Formula; Space group; Case; Theory; Result
Hf2Nb2CrN5; I4/mmm; (001) plane strained biaxially by -1.2%; DFT-PBEsol; "lattice constant a 3.070 Å; lattice constant c 22.00 Å; density 10.65 g/cm³; mean distance to the nearest neighbour 2.115 Å; shortest distance from N to its first shell of neighbours 2.042 Å; longest distance from N to its first shell of neighbours 2.335 Å"
Au4InAg; R3; (0001) plane strained biaxially by -1%; DFT-PBEsol; "lattice constant a 4.993 Å; lattice constant c 14.58 Å; density 15.99 g/cm³; mean distance to the nearest neighbour 2.874 Å; shortest distance from In to its first shell of neighbours 2.883 Å; longest distance from In to its first shell of neighbours 2.958 Å"
Ti3B2Si; P6_3/mmc; (0001) plane strained biaxially by +1.6%; DFT-PBE; "lattice constant a 3.198 Å; lattice constant c 18.14 Å; density 3.995 g/cm³; mean distance to the nearest neighbour 2.308 Å; shortest distance from Si to its first shell of neighbours 2.698 Å; longest distance from Si to its first shell of neighbours 2.698 Å"
Hf3Ti4N7; R-3m; at 4 GPa; DFT-PBE; "lattice constant a 3.087 Å; lattice constant c 52.74 Å; density 9.441 g/cm³; mean distance to the nearest neighbour 2.173 Å; shortest distance from Hf to its first shell of neighbours 2.212 Å; longest distance from Hf to its first shell of neighbours 2.236 Å"
ZrTi2N3; Immm; -1% biaxial strain in the (001) plane; DFT-r2SCAN; "lattice constant a 3.057 Å; lattice constant b 4.339 Å; lattice constant c 9.336 Å; density 6.142 g/cm³; mean distance to the nearest neighbour 2.123 Å; shortest distance from N to its first shell of neighbours 2.100 Å"
ZnRuAs2; R3m; -; DFT-PBEsol; "lattice constant a 3.901 Å; lattice constant c 19.16 Å; density 6.241 g/cm³; mean distance to the nearest neighbour 2.361 Å"
ordered Si0.5Ge0.5; P3m1; -; DFT-PBEsol; "lattice constant a 3.914 Å; lattice constant c 19.39 Å; density 3.901 g/cm³; mean distance to the nearest neighbour 2.393 Å; shortest distance from Si to its first shell of neighbours 2.368 Å; longest distance from Si to its first shell of neighbours 2.417 Å"
SrSc2PbO6; P4/mmm; at 6 GPa; DFT-PBEsol; "lattice constant a 4.027 Å; lattice constant c 8.081 Å; density 6.091 g/cm³; mean distance to the nearest neighbour 2.176 Å; shortest distance from Pb to its first shell of neighbours 2.848 Å; longest distance from Pb to its first shell of neighbours 2.920 Å"